First-principles data

We ran r2SCAN+U on CrLiP2O7(001) surface (P2_1, no. 4) (outermost layer O, subsurface PO and O) and found that its outward shift δz of outer O atoms with respect to mid-slab is -0.02 Å.